Calculated properties

*Al(CH₂CHCH₂)(C₂H₅) → *Al(C₂H₅) + *CH₂CHCH₂ on the Al-terminated (100) facet of NiAl by harmonic transition-state theory on r2SCAN+rVV10//rev-vdW-DF2 (remark: the same calculation in rev-vdW-DF2 missed its lab check on barriers) => log10 of the forward rate constant in s⁻¹ (200 °C) 9.6, log10 of the forward rate constant in s⁻¹ (300 °C) 10.2, log10 of the forward rate constant in s⁻¹ (400 °C) 10.5, log10 of the backward rate constant in s⁻¹ (300 °C, per site at unit coverages) 4.1
surface reaction HI(ads) → H(ads) + I(ads) on tetragonal WSi₂(112) (Si-terminated, O precoverage 14.5 nm⁻²), cell cross-section 1.24 nm^2 by harmonic transition-state theory on r2SCAN+rVV10//rev-vdW-DF2 (remark: the same calculation in rev-vdW-DF2 missed its lab check on clean surfaces' barriers; the surface itself rearranges; the layer has a lower arrangement that the search missed; the barrier may be too high, as the path starts above the reactants' lowest state; the layer rearranges into a higher form than its reference, and a lower one may exist; may include a further rebuilding of the surface) => log10 of the forward rate constant in s⁻¹ (200 °C) -9.0, log10 of the forward rate constant in s⁻¹ (300 °C) -5.2, log10 of the forward rate constant in s⁻¹ (400 °C) -2.6
dissociation of adsorbed AlHF into adsorbed AlH and F on the Al/Ru-terminated RuAl(110) surface by harmonic transition-state theory on r2SCAN+rVV10//rev-vdW-DF2 (remark: the same calculation in rev-vdW-DF2 missed its lab check on barriers; the slab's lower magnetic state isn't used) => log10 of the forward rate constant in s⁻¹ (200 °C) -2.8, log10 of the forward rate constant in s⁻¹ (300 °C) 0.1, log10 of the forward rate constant in s⁻¹ (400 °C) 2.0, log10 of the backward rate constant in s⁻¹ (300 °C, per site at unit coverages) 13.1
elementary step Hf(NH)F₃* + H* → Hf(NH)F₂* + HF* on Hf/N-terminated HfN(100) by harmonic transition-state theory on RPBE//rev-vdW-DF2 (remark: freeing the products takes more than this barrier; a much lower path may exist; no saddle, and the path may rise further; a reactant or product has no intact minimum) => log10 of the forward rate constant in s⁻¹ (200 °C, per site at unit coverages) -17.1, log10 of the forward rate constant in s⁻¹ (300 °C, per site at unit coverages) -11.7, log10 of the forward rate constant in s⁻¹ (400 °C, per site at unit coverages) -8.0
reaction Cu(hfac)(cod)* + H* → Cu(cod)* + Hhfac* on Al-terminated θ-CuAl2(001) precovered with 13.7 H per nm², 1.83 nm² cell, Hhfac: hexafluoroacetylacetone (enol), cod: 1,5-cyclooctadiene, hfac: hexafluoroacetylacetonate by harmonic transition-state theory on r2SCAN+rVV10//rev-vdW-DF2 (remark: the same calculation in rev-vdW-DF2 missed its lab check on clean surfaces' barriers; the surface itself rearranges; the layer rearranges into a higher form than its reference, and a lower one may exist; an adsorbed state may be short-lived; it may split as it lands; may include a further rebuilding of the surface; only an estimate, as no saddle converged; may be too fast, as any rise to the separated fragments isn't counted) => log10 of the forward rate constant in s⁻¹ (200 °C, per site at unit coverages) -11.6, log10 of the forward rate constant in s⁻¹ (300 °C, per site at unit coverages) -7.3, log10 of the forward rate constant in s⁻¹ (400 °C, per site at unit coverages) -4.2
reaction SiI* → I* + Si* on Si/Ti-terminated C54-TiSi2(131) (axes a < b < c) by harmonic transition-state theory on optB88-vdW//rev-vdW-DF2 (remark: the same calculation in rev-vdW-DF2 missed its lab check on barriers; no saddle was found on the path) => log10 of the forward rate constant in s⁻¹ (200 °C) 12.9, log10 of the forward rate constant in s⁻¹ (300 °C) 13.0, log10 of the forward rate constant in s⁻¹ (400 °C) 13.1, log10 of the backward rate constant in s⁻¹ (300 °C, per site at unit coverages) 8.1
the reaction Rh(acac)(CO)2* → Rh(CO)2* + acac* on Rh(111) precovered with 5.1 C2H5 per nm², 1.57 nm² cell, acac: acetylacetonate by harmonic transition-state theory on optB88-vdW//rev-vdW-DF2 (remark: the same calculation in rev-vdW-DF2 missed its lab check on clean surfaces' barriers; the barrier may be too high, as the path starts above the reactants' lowest state; a lower path may have been missed; may be too fast, as any rise to the separated fragments isn't counted) => log10 of the forward rate constant in s⁻¹ (200 °C) -12.3, log10 of the forward rate constant in s⁻¹ (300 °C) -8.1, log10 of the forward rate constant in s⁻¹ (400 °C) -5.1, log10 of the reaction probability per collision from the gas (300 °C, if the layer doesn't block it) -13.5
ring-opening step cyclo[CCCHCHCHCH]* -> CCHCHCHCHC* on the Pt(111) surface by harmonic transition-state theory on rev-vdW-DF2 (remark: this method missed its lab check on barriers) => log10 of the forward rate constant in s⁻¹ (200 °C) -0.2, log10 of the forward rate constant in s⁻¹ (300 °C) 2.1, log10 of the forward rate constant in s⁻¹ (400 °C) 3.8, log10 of the backward rate constant in s⁻¹ (300 °C) 1.0